tetracobalt nitride (#221), (001)-plane biaxial strain: +2.4%, cell clamped out of plane / PBEsol (remark: without LO-TO splitting) / highest zone-center phonon: 672 cm-1
Ca2Li2BrCl5 (#1) / HSE06 (remark: without LO-TO splitting) / highest zone-center phonon: 287 cm-1
L10 NiFe (P4/mmm), +1% biaxial strain in the (110) plane / HSE03 (remark: without LO-TO splitting) / highest zone-center phonon: 245 cm-1
CoGaLa2O6 (#148) / r²SCAN (remark: without LO-TO splitting) / highest zone-center phonon: 727 cm-1
Al3PAsSb (C2221) / PBEsol (remark: without LO-TO splitting) / highest zone-center phonon: 414 cm-1
Al3Pd2RhZr3 (#189) / PBEsol (remark: without LO-TO splitting) / highest zone-center phonon: 314 cm-1
GaRh2BaAs (#107), +1% equibiaxial strain in (100) / r²SCAN (remark: without LO-TO splitting) / highest zone-center phonon: 261 cm-1
Ga3BiTe6 (#160) / rVV10 (remark: without LO-TO splitting) / highest zone-center phonon: 155 cm-1
CoV3Hf2 (#166), under uniaxial strain of +2% in the [11-20] direction, other dimensions fixed / r²SCAN (remark: without LO-TO splitting) / highest zone-center phonon: 318 cm-1
AlZnPdRh (#99), under 12 GPa pressure / LDA (remark: without LO-TO splitting) / highest zone-center phonon: 370 cm-1
Hg2Zn2SeTe3 (#156) / SG4 (remark: without LO-TO splitting) / highest zone-center phonon: 188 cm-1
ZnCu2GeTe4 (#121) / BEEF-vdW (remark: without LO-TO splitting) / highest zone-center phonon: 209 cm-1